Calculated properties

compound, symmetry, system, theory, result
Zn3SSe2, P3m1, +0.5% uniaxial strain along [1-100], PBEsol, lattice parameter a 3.934 Å; c-axis lattice parameter 9.600 Å; crystallographic density D_x 5.002 g/cm^3; average nearest-neighbor distance 2.379 Å; shortest bond length from Zn to its first coordination sphere 2.321 Å; d_max from Zn to its first coordination shell 2.444 Å
Hf₂N₂S, No. 71, -, HSE06@PBE, calculated direct band gap 3.297 eV
HgCdSeTe, No. 119, -, r2SCAN, V/N 32.3 Å3/atom
CaTi₂SnO₆, No. 225, -, PBEsol, VRH shear modulus G 100.6 GPa; Young's modulus (Voigt–Reuss–Hill average) 256.5 GPa; c11 339.9 GPa; c12 115.7 GPa; c44 93.53 GPa
ZrSnS₄, No. 10, -, PET-MAD-S 1.6+D3(BJ) (machine-learned potential), enthalpy of formation -1.21 eV atom⁻¹
Bi₂OSe₂, -, 2D slab, HSE06@PBE, valence band maximum below the vacuum level 5.70 eV
GaAlNAs, No. 160, [0001] axis strained uniaxially by +1%, r2SCAN, N(E) within ~0.2 eV of E_F 0.133 states/eV per atom
Ta₂Si₄C₅, No. 166, -, PBEsol, N(E) within ~0.4 eV of E_F 0.179 states/eV per atom